GGA-PBE gives Al₂CS (R3m, no. 160) (under biaxial strain of -3.6% in the (0001) plane) an elastic strain energy of 37.01 meV atom⁻¹ and a direction-averaged in-plane stress σip (positive for tension) of -11.20 GPa.